Simulation summary

According to GGA-PBEsol, BaAuZnGa2 in I-4m2, #119 has a lowest zone-centre optic mode frequency (negative when imaginary) of 23.78 cm⁻¹.